Simulation summary

cubic SrTiO3 (Pm-3m) doped with Y on 3.7% of the Sr sites (6.2×10²⁰ cm⁻³), periodic array of neutral dopants, at the undoped r2SCAN lattice, site symmetry m-3m | r2SCAN (remark: not checked against measurements; forms that distort the whole host were lower) | average first-shell distance around yttrium 2.676 Å | deviation of the yttrium position from the ideal site 0.00 Å | mean radius R1 of the replaced atom's first coordination shell in the dopant-free host 2.762 Å